{"compound": "VTiS3", "space_group": "P21/m", "method": "r2SCAN meta-GGA", "ΔHf [eV/atom]": -1.42}
{"compound": "Al2Sc2Y", "space_group": "P4/mbm", "method": "r2SCAN meta-GGA", "ΔHf [eV/atom]": -0.35}
{"compound": "Zr3YF15", "space_group": "C2/c", "method": "r2SCAN meta-GGA", "ΔHf [eV/atom]": -4.14}
{"compound": "GaLaSb2", "space_group": "C2221", "method": "r2SCAN+rVV10", "ΔHf [eV/atom]": -0.83}